First-principles data

Y₃ScAl₄O₁₂ in Pm was studied in rev-vdW-DF2 (remark: doubtful: it includes the strain energy of another functional's geometry), where its energy of formation equals -3.6 eV/atom. FeCuAl in P4/nmm (spins parallel) was studied in PBEsol+SOC, where its largest spin moment on one atom equals 1.957 μB and its largest orbital moment on one atom, in size equals 0.046 μB. Within GGA-PBEsol, U₃ReO₁₂ in Im3̄m (under biaxial strain of +2.25% in the (110) plane, other dimensions fixed) (remark: doubtful) is found to have a density of states within about 0.4 eV of the Fermi level of 0.958 states/eV per atom and a spin polarisation near the Fermi level of 18.43 %. Pt₇Cu in Fm3̄m (at a pressure of 2.5 GPa) was studied in vdW-DF-cx, where its computed band gap equals 0.0 eV. Within r²SCAN, Sr₃Ca₃Zn₂ in Pmmm is found to have a density of states within about 0.4 eV of the Fermi level of 0.917 states/eV per atom and an energy relative to the Pmma order of -3.289 meV/atom. Within r²SCAN, V₆Ru₇ in R3̄m (-1.5% uniaxial deformation along [0001]) is found to have a lattice constant a of 4.791 Å, a lattice constant c of 26.24 Å, a density of 9.677 g/cm³, a mean distance to the nearest neighbour of 2.488 Å, a shortest distance from Ru to its first shell of neighbours of 2.371 Å and a longest distance from Ru to its first shell of neighbours of 3.013 Å. Within DFT-LDA, TiW₂TaC₄ in P2/m is found to have a density of states within about 0.2 eV of the Fermi level of 0.362 states/eV per atom. RuCu₃Al₃ in R3m (-1% uniaxial deformation along [112̄0]) was studied in HSE, where its density of states within about 0.2 eV of the Fermi level equals 0.362 states/eV per atom, its energy relative to the unstrained cell equals 0.673 meV/atom and its uniaxial stress, positive in tension equals -1.517 GPa. Within mBJ, SnGeSi4N8 in Pm (+1% uniaxial strain along [100]) is found to have a mean electron mass of 0.50 m_e. SrPd₂Sn₂ in P4/nmm was studied in HISS, where its volume equals 23 Å³/atom. NiAlSn in F-43m (on the lattice of NiAlGe) was studied in r²SCAN, where its computed band gap equals 0.0 eV. Cu₂HgAl₂S₅ in Cm (Cm-ordered, unlike-pair fraction 53%) was studied in GGA-PBEsol, where its energy of formation equals -0.6 eV/atom. ilmenite-type ZnSiO3 in R-3 (+3.6% uniaxial strain along [0001]) was studied in LAK, where its computed band gap equals 4.4 eV. CoTeCl in P2₁/m was studied in r²SCAN+rVV10 (remark: doubtful), where its mean electron mass equals 0.67 m_e. Within r²SCAN, promethium sesquioxide (Pm₂O₃) in P3̄m1 (remark: 4f levels left out) is found to have a computed smallest direct gap of 4.739 eV. MgZnAl4O8 in F-43m (at 8 GPa) was studied in HSE06+BSE, where its refractive index at 589 nm with excitons equals 1.781.